1. trigonal strontium tin fluoride SrSnF6 (P312, #149): DD-r2SCANH theoretical VBM–CBM gap 12.26 eV
2. trigonal intermetallic Ag3In2 (P-3m1, #164): HSE06 hybrid DFT theoretical VBM–CBM gap 0.00 eV
3. LaAgSb (P-6m2): HSE06 hybrid DFT theoretical VBM–CBM gap 0.00 eV
4. Ni2AuIn (P4/mmm), on the lattice of Pd2AuIn: GGA-PBEsol theoretical VBM–CBM gap 0.00 eV
5. RbKTe (P4/nmm): GW (G0W0 from r2SCAN) theoretical VBM–CBM gap 3.50 eV
6. tetragonal intermetallic TiRuNi2 (P4/mmm, #123): HSE06 hybrid DFT theoretical VBM–CBM gap 0.00 eV
7. CsLuSTe (R3m), on the lattice of CsLaSTe: r2SCANh theoretical VBM–CBM gap 2.63 eV
8. wurtzite BP: r2SCAN meta-GGA theoretical VBM–CBM gap 1.20 eV [experiment: BP (adamantine, F-43m): band gap 2.0 eV (300 K)]